We ran PBEsol on Ga5RhU (P4/mmm) (+1.6% [100] uniaxial strain) and found that its density of states within about 0.2 eV of the Fermi level is 0.631 states/eV per atom, its energy relative to the unstrained cell is 2.753 meV/atom and its uniaxial stress, positive in tension is 3.120 GPa.
We ran revTPSS on PdV5 (P4/mmm) and found that its density of states within about 0.2 eV of the Fermi level is 1.111 states/eV per atom.
When YNiAl4Sn2 (R-3m) is calculated with LDA, the density of states within about 0.2 eV of the Fermi level is 0.225 states/eV per atom.
We ran r2SCAN+rVV10 on Pb2Se3 (R-3m) and found that its density of states within about 0.2 eV of the Fermi level is 0.531 states/eV per atom.
We ran r2SCAN-L on Co2Ge (dicobalt germanide) (P-62m) and found that its density of states within about 0.2 eV of the Fermi level is 1.112 states/eV per atom, its spin polarisation near the Fermi level is -70.98 % and its largest spin moment on one atom is 1.196 μB.
When SnAu2Sb2 (R-3m) (+3% equibiaxial strain in (0001)) is calculated with r2SCAN+SOC, the density of states within about 0.2 eV of the Fermi level is 0.461 states/eV per atom.
We ran r2SCAN on TiNaCs2Cl6 (Fm-3m) (external pressure of 1.5 GPa) (remark: doubtful: the average over energy may be far from the value at the Fermi level itself, and can even change the other way) and found that its density of states within about 0.2 eV of the Fermi level is 0.747 states/eV per atom.
When Pt2Mo-type Ni2V (+1.2% equibiaxial strain in (001)) is calculated with HSE06, the density of states within about 0.2 eV of the Fermi level is 0.628 states/eV per atom, the mean Fermi velocity is 4.857 10⁵ m/s, the energy relative to the unstrained cell is 4.138 meV/atom and the mean in-plane stress, positive in tension is 4.867 GPa.
When ZrPd3SSe4 (P3m1) is calculated with r2SCAN+rVV10, the density of states within about 0.2 eV of the Fermi level is 0.577 states/eV per atom.
We ran TM on FeB-type titanium monosilicide (Pnma) and found that its density of states within about 0.2 eV of the Fermi level is 0.294 states/eV per atom.
We ran PBEsol on CoNi4Ag3 (P4mm) (-1.5% biaxial strain in the (100) plane) and found that its density of states within about 0.2 eV of the Fermi level is 1.066 states/eV per atom, its spin polarisation near the Fermi level is -65.82 %, its largest spin moment on one atom is 1.764 μB, its energy relative to the unstrained cell is 3.588 meV/atom and its mean in-plane stress, positive in tension is -3.080 GPa.
We ran rev-vdW-DF2 on ordered In0.25Ga0.75Te (R3m) and found that its density of states within about 0.2 eV of the Fermi level is 0.028 states/eV per atom.